Simulation summary

Task: estimate the PBEsol on HSE06 geometries result for Mn on Si's site in β-Si3N4 (space group P63/m) (charge +1, spin 1, about Cs symmetry, nucleus: Mn with 4 N at 1.74 to 1.78 Å, part of the defect and with the most spin) (remark: not checked against measurements).
Answer: nuclear quadrupole coupling constant of ⁵⁵Mn -23.2 MHz